Simulation summary

According to r²SCAN, tetragonal Ca2ReO4 (I4/mmm) has a calculated density of 6.063 g cm⁻³, a mean nearest-neighbour distance of 2.049 Å, a lattice constant a of 3.839 Å, a unit-cell edge length c of 12.28 Å and a ⟨d⟩ from the Re site to its 6 NNs of 1.975 Å.
According to GGA-PBEsol, Ag2CuPS4 (Fmm2) has a configurational energy (I-4 ordering taken as zero) of 33.67 meV per atom.
According to GGA-PBEsol, tetragonal TaNbCo2Al4 (P-4m2) has a volume per atom of 14.4 A^3/atom.
At the HSE level, trigonal TiReS4 (P-3m1) (under 3 GPa) shows a magnetic moment per atom of 0.14 μ_B/atom.
According to PET-OMat-S (machine-learned potential), TiRh (P4/mmm) has a bulk elastic modulus of 184 GPa.
According to MACE-MPA-0 (machine-learned potential), trigonal MgYRh2Si2 (P-3m1) has a formation energy from the elements of -0.89 eV atom⁻¹.
According to HSE06+D3, tetragonal CS2 (P42/mnm) has a calculated density of 1.359 g cm⁻³, a mean nearest-neighbour distance of 1.541 Å, a lattice constant a of 5.443 Å, a unit-cell edge length c of 6.282 Å and a mean first-shell distance ⟨R⟩ for the S site of 1.541 Å. In the lab, CS2 (phase not stated) shows a density of 1.5539 g/cm³ (157.5 K).
At the PET-OMat-S (machine-learned potential) level, rhombohedral InGa2BP4 (R3m) shows a volume per atom of 19.8 A^3/atom.
At the DFT-LDA level, tetragonal Fe5GaSi2 (I4/mmm) shows a volume per atom of 10.3 A^3/atom.
At the r²SCAN level, monoclinic AuCu3Sn4 (C2/m) shows a volume per atom of 19.7 A^3/atom.
According to r2SCAN+D3(BJ)-ATM, C10H8Cl2AgI2N2 (P-1) (-3.6% biaxial strain in the (001) plane) has a mean density of states in a window of roughly ±0.4 eV centred on EF of 0.110 states/eV per atom, a total energy per atom referenced to zero strain of 3.067 meV per atom and a half-trace of the in-plane stress tensor (compression negative) of -1.115 GPa.
At the MACE-MPA-0 (machine-learned potential) level, cubic Au2Al3Zn (Pn-3m) shows a bulk elastic modulus of 94 GPa.
At the r2SCAN+D3(BJ) level, thiourea (CH4N2S) (Pnma) (under 1.5 GPa) shows a lowest zone-centre optic mode frequency (negative when imaginary) of 15.52 cm-1.
At the r²SCAN level, Mn6FeInO2 (Fm-3m) shows a volume per atom of 13.8 A^3/atom.
At the r²SCAN level, Ba2Ir2Al7In (P2/m) shows a volume per atom of 22.3 A^3/atom.
According to GGA-PBEsol, orthorhombic SrNiGe2 (Cmcm) has a mean density of states in a window of roughly ±0.2 eV centred on EF of 0.514 states/eV per atom.